indium(III) phosphide (InP), pair made of a P vacancy defect and N at the P position, charge +3, atom: P with 4 In at 2.53 to 2.61 Å, 4.1 Å from the defect by HSE06 ΔSCF on r2SCAN geometries (remark: such values missed their lab check, which had only other elements; one k-point can split like atoms by about 0.3 eV) -> core-level P 2p binding-energy shift (relative to the perfect crystal) 0.84 eV